First-principles data

Compound & Space group & Theory & Result & lab value \\
\hline
AgCu2Sn & F-43m & PBEsol & ρ_calc 9.455 g cm⁻³; mean nearest-neighbour distance 2.722 angstrom; lattice parameter a 6.287 angstrom; average distance from the Sn site to its 8 nearest neighbors 2.722 angstrom & - \\
CrMoO6 & P4/mbm, No. 127 & r2SCAN & ρ_calc 4.163 g cm⁻³; mean nearest-neighbour distance 1.839 angstrom; lattice parameter a 5.133 angstrom; length of lattice vector c 7.387 angstrom; average distance from the Cr site to its 6 nearest neighbors 1.813 angstrom & - \\
WSe3 & P-42_1m, No. 113 & PBE & ρ_calc 4.016 g cm⁻³; mean nearest-neighbour distance 2.311 angstrom; lattice parameter a 13.23 angstrom; length of lattice vector c 3.977 angstrom; Se-site bond distance averaged over the first neighbor shell 2.861 angstrom & - \\
simple cubic Sn & - & PBE & ρ_calc 6.698 g cm⁻³; mean nearest-neighbour distance 3.087 angstrom; lattice parameter a 3.087 angstrom; average distance from the Sn site to its 6 nearest neighbors 3.087 angstrom & Sn (β (white), I41/amd): density = 7290 kg/m³ (293 K) \\